DFT results

formula, system, functional, remark, initial-state O 1s binding-energy shift (relative to its element's mean in the defect-free film) [eV], initial-state O 1s binding-energy shift (relative to the same atom without the defect) [eV]
"InGaZnO4 (amorphous, low density, 5.24 g/cm³)", "O atom (bonded to 1 In, 1 Ga and 1 Zn; 3.54 Å from the defect) at interstitial H (charge -1; as a hydroxyl; nearest metals Zn at 2.4 Å, In at 2.7 Å, Zn at 2.8 Å, In at 2.9 Å and In at 2.9 Å)", r²SCAN, "not checked against measurements; a learned potential made the glass; it may ionize in a larger cell; metals trap two of the electrons, and in HSE06 such forms are almost never as stable as charge +1; without the cell's charged background, about 0.2 eV higher per unit of positive charge; with the core hole its sign may differ", 0.00, -0.11